Calculated properties

Q: What does LAK on r2SCAN geometries give for a Zn atom (bonded to 4 O; 3.13 Å from the defect) at an O vacancy (charge +2; the missing O was bonded to 2 Ga and 1 Zn; nearest metals Ga at 1.6 Å, Zn at 1.9 Å, Zn at 2.5 Å, Ga at 2.8 Å and Zn at 3.1 Å) in InGaZnO₄ with an amorphous structure (remark: such values missed their lab check; a learned potential made the glass; includes a lasting rearrangement of the glass)?
A: The ⁶⁷Zn C_Q is -9.1 MHz.

Q: What does DFT-r2SCAN give for a Zn atom (bonded to 4 O at 1.91 to 2.26 Å) in amorphous In-Ga-Zn oxide (In:Ga:Zn = 3:1:2) (defect-free, quenched sample 3) (remark: such values missed their lab check; a learned potential made the glass)?
A: The ⁶⁷Zn C_Q is 37.4 MHz and the electric field gradient asymmetry parameter is 0.48.

Task: estimate the LAK on r2SCAN geometries result for a Zn atom (neighbours O at 1.94, 1.96 and 2.03 Å; H at 1.64 Å; nearest metal Zn at 2.79 Å; 1.64 Å from the defect) at an O vacancy holding two H (charge 0; as two H on metals; the missing O was bonded to 2 In and 2 Zn; nearest metals Zn at 1.9 Å, Zn at 2.3 Å, In at 2.4 Å, In at 2.6 Å and Zn at 2.7 Å) in amorphous In-Zn oxide (In:Zn = 1:3) (remark: such values missed their lab check; a learned potential made the glass; includes a lasting rearrangement of the glass).
Answer: ⁶⁷Zn C_Q 31.0 MHz and electric field gradient asymmetry parameter 0.49

Q: What does HSE06 on r2SCAN geometries give for a Zn atom (bonded to 4 O; 3.76 Å from the defect) at interstitial H (charge -1; as H on metal; nearest metals Zn at 1.6 Å, Zn at 1.7 Å, Zn at 2.7 Å, Zn at 2.8 Å and In at 2.8 Å) in amorphous In-Zn oxide (In:Zn = 1:5) (remark: such values missed their lab check; a learned potential made the glass; usually not the lowest form at this charge)?
A: The ⁶⁷Zn C_Q is -30.1 MHz.

Task: estimate the LAK on r2SCAN geometries result for a Zn atom (bonded to 4 O at 1.90 to 2.23 Å) in a-InGaZnO (In:Ga:Zn = 1:1:2) (pristine, quenched model 3) (remark: such values missed their lab check; a learned potential made the glass; the sign means little, as η is near 1).
Answer: ⁶⁷Zn C_Q -32.4 MHz

Q: What does r2SCAN with semicore states give for a Zn atom (bonded to 4 O at 1.94 to 2.12 Å) in a-InGaZnO (In:Ga:Zn = 2:2:1) (pristine, quenched model 2) (remark: such values missed their lab check; a learned potential made the glass)?
A: The ⁶⁷Zn C_Q is -18.5 MHz.

Q: What does DFT-r2SCAN give for a Zn atom (bonded to 4 O at 1.94 to 2.06 Å) in amorphous GaZnO_x (Ga/Zn = 1/5) (pristine, quenched model 2) (remark: such values missed their lab check; a learned potential made the glass)?
A: The ⁶⁷Zn C_Q is 28.8 MHz and the electric field gradient asymmetry parameter is 0.33.

Q: What does HSE06 on r2SCAN geometries give for a Zn atom (bonded to 5 O; to 4 O without the defect; 2.53 Å from the defect) at interstitial H (charge -1; as a hydroxyl; nearest metals Zn at 2.5 Å, Zn at 2.5 Å, Zn at 2.6 Å, Zn at 2.6 Å and In at 2.7 Å) in amorphous InZnO_x (In/Zn = 1/2) (remark: such values missed their lab check; a learned potential made the glass; it may ionize in a larger cell; metals trap two of the electrons, and in HSE06 such forms are almost never as stable as charge +1)?
A: The ⁶⁷Zn C_Q is -12.8 MHz.

Q: What does LAK on r2SCAN geometries give for a Zn atom (bonded to 4 O at 1.91 to 2.03 Å) in a-InGaZnO (In:Ga:Zn = 1:1:4) (pristine, quenched model 2) (remark: such values missed their lab check; a learned potential made the glass)?
A: The ⁶⁷Zn C_Q is -21.6 MHz.

Task: estimate the r2SCAN with semicore states result for a Zn atom (bonded to 4 O at 1.93 to 2.02 Å) in a-InGaZnO (In:Ga:Zn = 1:3:6) (pristine, quenched model 4) (remark: such values missed their lab check; a learned potential made the glass).
Answer: ⁶⁷Zn C_Q 19.9 MHz

Q: What does LAK on r2SCAN geometries give for a Zn atom (bonded to 3 O and 1 H; to 4 O without the defect; 1.86 Å from the defect) at an O vacancy holding one H (charge +1; as H on metal; the missing O was bonded to 1 In, 1 Ga and 1 Zn; nearest metals Ga at 1.8 Å, Zn at 2.0 Å, In at 2.5 Å, Zn at 3.3 Å and In at 3.8 Å) in a-InGaZnO (In:Ga:Zn = 5:1:6) (remark: such values missed their lab check; a learned potential made the glass)?
A: The ⁶⁷Zn C_Q is 25.2 MHz.

Q: What does LAK on r2SCAN geometries give for a Zn atom (bonded to 5 O at 1.91 to 2.22 Å) in a-InGaZnO (In:Ga:Zn = 1:3:2) (pristine, quenched model 3) (remark: such values missed their lab check; a learned potential made the glass)?
A: The ⁶⁷Zn C_Q is -16.9 MHz.

Q: What does LAK on r2SCAN geometries give for a Zn atom (bonded to 4 O; 3.79 Å from the defect) at an O vacancy holding one H (charge +1; as H on metal; the missing O was bonded to 2 In and 2 Zn; nearest metals Zn at 1.8 Å, Zn at 1.9 Å, In at 2.0 Å, In at 2.6 Å and In at 3.7 Å) in a-InGaZnO (In:Ga:Zn = 4:2:3) (remark: such values missed their lab check; a learned potential made the glass)?
A: The ⁶⁷Zn C_Q is 35.2 MHz.

Q: What does DFT-r2SCAN give for a Zn atom (bonded to 4 O; to 5 O without the defect; 2.76 Å from the defect) at interstitial H (charge +1; as a hydroxyl; nearest metals In at 2.6 Å, In at 2.6 Å, Zn at 2.7 Å, Zn at 2.8 Å and Zn at 3.0 Å) in amorphous InZnO_x (In/Zn = 2/1) (remark: such values missed their lab check; a learned potential made the glass; includes a lasting rearrangement of the glass)?
A: The ⁶⁷Zn C_Q is -9.3 MHz and the electric field gradient asymmetry parameter is 0.84.

Task: estimate the LAK on r2SCAN geometries result for a Zn atom (bonded to 4 O; 3.51 Å from the defect) at interstitial H (charge -1; as H on metal; nearest metals Zn at 1.7 Å, In at 1.8 Å, In at 3.1 Å, Zn at 3.1 Å and In at 3.3 Å) in amorphous InZnO_x (In/Zn = 1/1) (remark: such values missed their lab check; a learned potential made the glass; usually not the lowest form at this charge; includes a lasting rearrangement of the glass).
Answer: ⁶⁷Zn C_Q -22.3 MHz